Computed values

| Formula | System | Method | Mean bond length from La to the ligand's carbonyl O [Å] | Mean bond length from La to hydroxide [Å] | Mean bond length from La to water [Å] | Number of hydrogen bonds donated to the outer waters | Number of hydrogen bonds accepted from the outer waters |
|---|---|---|---|---|---|---|---|
| [La(C5H7O2)(OH)(H2O)5]⁺ dissolved in water | dodecahedral, singlet, ligand bound by 2 carbonyl O; ligand, in any protonation state: acetylacetonate | B3LYP-D4/C-PCM with 12 explicit outer waters | 2.538 | 2.447 | 2.699 | 9 | 8 |